{"compound": "C1 Ta1", "system": "slab model of the (001) surface, t ≈ 11 Å, outermost Ta atoms replaced with Nb", "method": "GGA-PBE", "DOS near E_F (about ±0.2 eV) [states/eV per atom]": 0.327}
{"compound": "(100) Al2 Ga1 surface", "space_group": "C2/m", "system": "21.1-Å-thick slab", "method": "GGA-PBEsol", "remark": "doubtful", "DOS near E_F (about ±0.2 eV) [states/eV per atom]": 0.385}
{"compound": "(100) Ni1 Si2 Ti1 surface", "space_group": "Pmmn", "system": "3.8-Å-thick slab", "method": "GGA-PBEsol", "DOS near E_F (about ±0.2 eV) [states/eV per atom]": 0.746}
{"compound": "(100) theta-Al2Cu surface", "space_group": "I4/mcm", "system": "12.0-Å-thick slab", "method": "r2SCAN meta-GGA", "remark": "doubtful", "DOS near E_F (about ±0.2 eV) [states/eV per atom]": 0.331}
{"compound": "TiAl", "space_group": "P4/nmm", "method": "vdW-DF-cx", "DOS near E_F (about ±0.2 eV) [states/eV per atom]": 0.956, "⟨v_F⟩ [10⁵ m/s]": 2.494}
{"compound": "(001) MoAlB MAB phase surface", "space_group": "Cmcm", "system": "6.2-Å-thick slab", "method": "r2SCAN+rVV10", "DOS near E_F (about ±0.2 eV) [states/eV per atom]": 0.637}
{"compound": "(100) Co1 Si1 V1 surface", "space_group": "Pnma", "system": "5.9-Å-thick slab", "method": "GGA-PBEsol", "remark": "doubtful", "DOS near E_F (about ±0.2 eV) [states/eV per atom]": 0.772}
{"compound": "(11-20) Fe1 Mn1 Ni1 surface", "space_group": "P3m1", "system": "3.7-Å-thick slab", "method": "r2SCAN meta-GGA", "remark": "doubtful", "DOS near E_F (about ±0.2 eV) [states/eV per atom]": 1.627}
{"compound": "(10-11) Bi2 Ge1 Se2 Te2 surface", "space_group": "R-3m", "system": "7.1-Å-thick slab", "method": "r2SCAN meta-GGA", "DOS near E_F (about ±0.2 eV) [states/eV per atom]": 0.374}
{"compound": "(001) Fe surface", "space_group": "Fm-3m", "system": "6.8-Å-thick slab", "method": "r2SCAN meta-GGA", "remark": "doubtful", "DOS near E_F (about ±0.2 eV) [states/eV per atom]": 1.880}
{"compound": "WC-type NbN", "space_group": "P-6m2", "method": "r2SCAN+SOC", "DOS near E_F (about ±0.2 eV) [states/eV per atom]": 0.087}
{"compound": "Ge1 Ni1", "system": "slab model of the (010) surface, t ≈ 10 Å, outermost Ni atoms replaced with Pd", "method": "DFT-LDA", "DOS near E_F (about ±0.2 eV) [states/eV per atom]": 0.335}
{"compound": "NiCu", "space_group": "C2/m", "system": "(110) surface, 7.1 Å film", "method": "WC", "DOS near E_F (about ±0.2 eV) [states/eV per atom]": 1.212, "electron spin polarization in an energy window around E_F [%]": -68.50, "largest single-site spin moment (m_max) [μ_B]": 0.573}
{"compound": "(001) tetragonal WSi2 surface", "space_group": "I4/mmm", "system": "11.8-Å-thick slab", "method": "GGA-PBEsol", "DOS near E_F (about ±0.2 eV) [states/eV per atom]": 0.539}
{"compound": "fluorite-type LaH2", "space_group": "Fm-3m", "method": "WC", "DOS near E_F (about ±0.2 eV) [states/eV per atom]": 0.307, "⟨v_F⟩ [10⁵ m/s]": 5.257}
{"compound": "(11-20) Zr2CS MAX phase surface", "system": "6.8-Å-thick slab", "method": "GGA-PBEsol", "DOS near E_F (about ±0.2 eV) [states/eV per atom]": 0.545}
{"compound": "(100) D022 ZrAl3 surface", "space_group": "I4/mmm", "system": "4.0-Å-thick slab", "method": "GGA-PBEsol", "DOS near E_F (about ±0.2 eV) [states/eV per atom]": 1.019}
{"compound": "Al5 Co1", "system": "slab model of the (001) surface, t_film ≈ 13 Å, surface ∥ parent {111}_cubic, outermost Al → Fe", "method": "GGA-PBEsol", "DOS near E_F (about ±0.2 eV) [states/eV per atom]": 0.747, "electron spin polarization in an energy window around E_F [%]": -35.53, "largest single-site spin moment (m_max) [μ_B]": 2.294}
{"compound": "Au1 Mg3", "system": "slab model of the (0001) surface, t ≈ 8 Å, outermost Mg atoms replaced with Ag", "method": "GGA-PBEsol", "DOS near E_F (about ±0.2 eV) [states/eV per atom]": 0.461}
{"compound": "Nb1 Ta1 W3", "space_group": "I4mm", "method": "GGA-PBE", "DOS near E_F (about ±0.2 eV) [states/eV per atom]": 0.509}
{"compound": "Hf2ZrCN", "space_group": "R3m", "system": "(11-20) surface, 9.7 Å film", "method": "r2SCAN meta-GGA", "DOS near E_F (about ±0.2 eV) [states/eV per atom]": 0.663}
{"compound": "(111) L12 AuCu3 surface", "system": "8.6-Å-thick slab", "method": "PW91", "DOS near E_F (about ±0.2 eV) [states/eV per atom]": 0.300}
{"compound": "(101) Al4 Cu1 Ru1 surface", "space_group": "P4/mmm", "system": "13.4-Å-thick slab", "method": "GGA-PBE", "remark": "doubtful", "DOS near E_F (about ±0.2 eV) [states/eV per atom]": 0.466}
{"compound": "(110) Al1 Os2 Ta1 surface", "space_group": "Fm-3m", "system": "4.4-Å-thick slab", "method": "GGA-PBEsol", "DOS near E_F (about ±0.2 eV) [states/eV per atom]": 0.907}
{"compound": "rock-salt MnO", "space_group": "Fm-3m", "system": "(001) surface, 10.8 Å film", "method": "GGA-PBEsol", "remark": "not the ground state", "DOS near E_F (about ±0.2 eV) [states/eV per atom]": 0.433, "electron spin polarization in an energy window around E_F [%]": 24.60, "largest single-site spin moment (m_max) [μ_B]": 4.277}
{"compound": "(111) AuCu3-type ScIn3 surface", "space_group": "Pm-3m", "system": "7.7-Å-thick slab", "method": "revPBE", "DOS near E_F (about ±0.2 eV) [states/eV per atom]": 0.673}
{"compound": "Re1 Si4 V1", "system": "slab model of the (100) surface, thickness ≈ 8 Å, indexed as {001} in the underlying tetragonal cell", "method": "GGA-PBE", "DOS near E_F (about ±0.2 eV) [states/eV per atom]": 0.664}
{"compound": "PdTaNbSe6", "space_group": "Cm", "system": "sheet, 1 layer", "method": "rVV10", "DOS near E_F (about ±0.2 eV) [states/eV per atom]": 0.155}
{"compound": "(100) Ag3 Li1 surface", "space_group": "I4/mmm", "system": "4.0-Å-thick slab", "method": "DFT-LDA", "remark": "doubtful: the k-mesh, or the interpolation on it, may be too coarse", "DOS near E_F (about ±0.2 eV) [states/eV per atom]": 0.191}
{"compound": "(001) FeB-type TiSi surface", "space_group": "Pnma", "system": "9.9-Å-thick slab", "method": "GGA-PBE", "DOS near E_F (about ±0.2 eV) [states/eV per atom]": 0.842}
{"compound": "(110) Ni1 Ru3 surface", "space_group": "Cmc21", "system": "4.5-Å-thick slab", "method": "GGA-PBE", "DOS near E_F (about ±0.2 eV) [states/eV per atom]": 1.636}
{"compound": "Cu2SeTe", "space_group": "Pmm2", "system": "sheet, 3 layers", "method": "PBE+D3(BJ)", "DOS near E_F (about ±0.2 eV) [states/eV per atom]": 0.425}